DFT results

Formula & Symmetry & Theory & Remark & Volume per atom [Å³ per atom] \\
\hline
tetragonal Mn3Fe3PtCo & P4mm, no. 99 & SevenNet-l3i5 (machine-learned potential) & - & 12 \\
Bi3ScO6 & R-3 & PBEsol & - & 16 \\
hexagonal Zr3Ni2PdAl3 & P-62m, no. 189 & PET-OMat-S (machine-learned potential) & - & 17 \\
monoclinic SrMgCu2Si2 & C2/m, no. 12 & HSE06 & - & 18 \\
orthorhombic Sn2SSe3 & Pmn21, no. 31 & PET-OMat-S+D3(BJ) (machine-learned potential) & - & 25 \\
orthorhombic CuBiSF2 & Cmcm, no. 63 & vdW-DF-cx & doubtful: it relaxed to a cell whose proportions differ from the given one's by over 8% & 17 \\
monoclinic Y2CuS & P21/m, no. 11 & PBEsol & - & 21 \\
monoclinic Co3RhNi4Cu6 & Pm, no. 6 & PET-OMat-S (machine-learned potential) & - & 11 \\